Calculations on an O atom (neighbours Zn at 2.01 Å (which has 4 O), Zn at 2.06 Å (4 O), In at 2.21 Å (5 O), In at 2.22 Å (5 O)) in amorphous InGaZnO4 (cooled at 270 K/ps) (defect-free, quenched sample 8) with r²SCAN ΔSCF (remark: not checked against measurements; a learned potential made the glass) yield an O 1s core-level binding energy shift relative to the O average in the defect-free film of 0.31 eV.